Calculated properties

β-Si3N4(0001) with 6.0 F and 6.0 NH per nm², recoil ejection of H from the surface, PKA: H with 1 H–N bond to the surface, depth from topmost atom: 0.45 Å, E_PKA = 5.455 eV, direction: outward normal, cell: 1.50 nm², temperature: 0 K, one trajectory
functional: r2SCAN molecular dynamics
kinetic energy of the H along the normal (at 1.8 fs): 3.29 eV
kinetic energy of the H along the normal (at 4.46 fs): 1.01 eV
kinetic energy of the H along the normal (at 10.15 fs): 0.26 eV
kinetic energy of the H along the normal (at 16.85 fs): 0.22 eV
kinetic energy of the H along the normal (at 24.91 fs): 0.22 eV
kinetic energy of the H along the normal (at 33.11 fs): 0.22 eV

initially bare Si(100), with buckled dimers (p(2×2)), then modified (added HF: 0.8 per nm²), recoil ejection of H from the surface, kick along the outward normal to the H atom, which has 1 H-Si bond to the surface and lies 0.07 Å below the highest atom, 1.18 nm² cell at 0 K, one trajectory after a recoil of 3.666 eV
functional: r2SCAN molecular dynamics
kinetic energy of the H along the normal (at 2.15 fs): 2.56 eV
kinetic energy of the H along the normal (at 4.98 fs): 1.15 eV
kinetic energy of the H along the normal (at 9.26 fs): 0.50 eV
kinetic energy of the H along the normal (at 15.41 fs): 0.24 eV

pristine W(110) after an uptake of 3.5 H atoms nm⁻², recoil ejection of H from the surface, outermost surface H, 3-fold coordinated to W, one run after a 3.352 eV kick straight out along the normal, lateral cell area 0.85 nm², 0 K
functional: r2SCAN molecular dynamics
kinetic energy of the H along the normal (at 2.18 fs): 2.81 eV
kinetic energy of the H along the normal (at 4.72 fs): 1.76 eV
kinetic energy of the H along the normal (at 8.14 fs): 0.78 eV
kinetic energy of the H along the normal (at 12.28 fs): 0.39 eV
kinetic energy of the H along the normal (at 20.51 fs): 0.17 eV